DFT results

BaCa2PbO (space group P4/mmm) was studied in GGA-PBE, where its cell volume per atom equals 27.3 Å^3/atom.